Computed values

r²SCAN predicts that a freestanding [001]-oriented nanowire, 0.82 nm in diameter, of orthorhombic hafnium disilicide (#63) (12 atoms per repeat, as Hf4Si8) has a fraction of bulk bonds broken in the ideal cut (bond cutoff 3.23 Å) of 31 % and a proportion of under-coordinated atoms in the unrelaxed, as-cut geometry of 92 %.